Computed values

cubic Cs2SeCl6 (cesium hexachloroselenate) (Fm-3m) | GGA-PBE | D_calc: 3.06 g cm⁻³ | ΔE vs. competing phases: -99 meV per atom | cohesive energy of the solid: 2.62 eV per atom
cubic NaBH4 (sodium borohydride) (P-43m) | GGA-PBE | atomic volume: 10.4 Å³/atom